DFT results

BaSr₄N₂Te₂ (C2/m, no. 12); MS-B86bl; formation energy: -0.98 eV/atom